DFT results

We ran revPBE+D3(BJ) on the (0001) hcp Au surface in P63/mmc, #194 (t_film = 21.9 Å) and found that its work function is 5.02 eV. As measured, Au (Fm-3m) has a work function of 5.1 eV (photoelectric).
We ran PET-OMAD-S (machine-learned potential) on rhombohedral Be2Cd2HgTe5 in R3m, #160 and found that its energy of formation is -0.23 eV/atom.